DFT results

Calculations on H(i)–Va(Te) in zinc-blende cadmium telluride (F-43m) (charge +1, C2v symmetry, local vibrational mode: the 3rd highest of 3, a bend or wag of H across its bonds to Cd and Cd) with r2SCAN yield a harmonic frequency of 508 1/cm, a harmonic mode frequency ω (64-site supercell, Brillouin zone sampled at one point) of 514 1/cm and a harmonic LVM frequency ω after D-for-H substitution at the defect of 360 1/cm. With r²SCAN+rVV10 on rev-vdW-DF2 geometries, we obtain for an ordered monolayer of the amine C6H7N (R-NH2 → RNH2*, R = phenyl) on clean Al(111) single-crystal surface (3.63 molecules/nm², 1 per cell) (remark: not checked against measurements; a thicker slab binds a little more weakly) an energy of reaction per attached molecule starting from the unfunctionalised substrate and the gas (negative if downhill) of -0.84 eV. With HSE06 on r²SCAN geometries, we obtain for cleavage through a sheet of C on N sites in the (10-10) plane of AlN (P63mc) (wurtzite structure, 1.62 C per nm² or 1 per 4 primitive cells of the plane, neutral cell, cut between atomic planes 1.79 Å apart, with Al and N outermost on both sides) (remark: not checked against measurements; may depend on the slab's thickness) a change in relaxed work of separation per C atom (bulk-to-surface segregation energy, negative if embrittling) of -0.83 eV, a relative change in relaxed cleavage energy compared with the pristine crystal of -4.6 % and a relaxed cleavage energy (sum over both faces) of 4.46 J/m². With PBEsol, we obtain for the clean TiC(100) surface with an adsorbed Nb_5 cluster (lowest-energy isomer identified, without surface reaction) (remark: the same calculation in r2SCAN+rVV10 missed its lab check; rests on an intact structure that is metastable against reacting with the surface) a fragmentation energy, N → 3 + 2 atoms, both fragments adsorbed of 1.74 eV. With HSE06, we obtain for Zn(Sn) in rutile tin dioxide (charge +2, spin 2, about C2v symmetry, nucleus: Sn with 6 O at 2.01 to 2.16 Å, 2.16 Å from the atom with the most spin, mean of 2 alike) (remark: a lower, rearranged state exists) an atomic spin population (Voronoi partitioning) of -0.006 electrons, a s contribution to the site's PAW-sphere spin magnetisation of -0.004 electrons, a net p-electron spin within the atom's projector augmented-wave sphere of -0.007 electrons, a d-orbital spin population in the atom's PAW sphere of -0.002 electrons and a f-orbital spin population in the atom's PAW sphere of 0.001 electrons. With LAK on r²SCAN geometries, we obtain for GaAlAs2 (P-4m2) with a substitutional Se concentration of 6.8×10²⁰/cm³ (3.12% of As lattice sites) (ordered alloy supercell, periodic charge-neutral doping, pristine r2SCAN lattice constants, SOC not included) (remark: not checked against measurements) a relative band velocity at E_F (doped/undoped, with the dopant-array band-folding correction) of 0.99, a fraction of spectral weight remaining in the unfolded band at the Fermi surface (FS) of 95 %, a relative Se weight in the band's Fermi-surface states of 2.8 % and a contribution of the replaced host atom to the band at the Fermi surface before doping of 1.1 %. Calculations on Zr(Ga)–Ca(Ga) in β-gallium oxide (charge +1, spin 1/2, on the Ga site with 6 O at a mean 2.00 Å and the Ga site with 6 O at a mean 2.00 Å, about C1 symmetry, nucleus: Ga with 4 O at 1.80 to 1.91 Å, 1.91 Å from the atom with the most spin) with HSE06 (remark: the isotropic part lacks core polarization) yield an isotropic hyperfine parameter a(⁶⁹Ga) of -73.2 MHz and a Ga-69 dipolar hyperfine constant A_dip (A∥ = A_iso + 2A_dip) of 1.84 MHz. With HSE06, we obtain for a Si vacancy near the Al2O3/Si(001) interface (3.0 Å into the Si from interface 2, the lower (001) face of Si against Al2O3, at a site bonded to 4 Si, Fermi level at the VBM of Si, against Si) (remark: one site in one model; a nearby site is lower; a lower state of another sort isn't counted; not checked against measurements) a formation energy for a defect charge of +1 of 4.28 eV. Calculations on a V_S–2H complex near the a-HfO2/monolayer MoS2 interface (1L-MoS2 side of interface 1, defect-interface separation 1.5 Å) with r²SCAN+rVV10 (remark: one site in one model; the passivant doesn't stay bonded at the defect; its depth differs with its charge; not checked against measurements) yield a binding energy (positive if bound) relative to 2 separate atoms of interstitial H 0.2 Å into the amorphous HfO2 (Fermi level at the VBM of monolayer MoS2) of -0.36 eV and a binding energy (positive if bound) relative to 2 separate atoms of interstitial H 0.2 Å into the amorphous HfO2 (Fermi level at mid-gap of monolayer MoS2) of -0.36 eV. With r2SCAN, we obtain for Hf on Y's site in cubic Y2O3 (Ia-3) (on the Y site with 6 O neighbours at a mean 2.28 Å, net spin 0 μB at charge +1 and 1 μB at charge 0, in a metastable form at charge +1) (remark: the host also self-traps holes; such energies were too low in their lab check) a vertical PL energy, valence band hole captured by the defect at q = 0 of 3.11 eV. Calculations on the band of the N-H stretch of hydrogen-bonded NH2 bonded to Si (the lower in wavenumber of 2 such; one mode per cell) at the reacting site after the step N-HfCl(NH2)2* + NH3 → N-Hf(NH2)3* + HCl (earlier: HfCl4 binds at N-H and loses Cl as HCl, then NH3 replaces the grafted group's Cl with NH2, releasing HCl (twice)) on β-Si3N4(0001) with 6.0 NH2/nm² and 6.0 NH/nm² (1.5 nm² per periodic cell) with rev-vdW-DF2 (remark: such values missed their lab check in r2SCAN+rVV10; the product may have lower forms) yield a harmonic vibrational frequency of 3113 1/cm. With HSE06, we obtain for interstitial O near the a-HfO2/a-In3GaZn2O8 interface (located 4.3 Å from interface 2 within a-In3GaZn2O8, at q = +2 bonded to 1 In + 2 O, at q = -2 bonded to 3 In + 1 Zn) (remark: one site in one model; its depth differs with its charge) a total spin magnetisation in charge state +1 of 1 μ_B, a distance from the O atom to its nearest bonded neighbour, O, charge state +1 of 1.311 Å, a Q(O) from IAO analysis, charge state +1 of -0.20 e and a Hirshfeld spin moment of the O atom carrying the most spin, charge state +1 of 0.52 μ_B.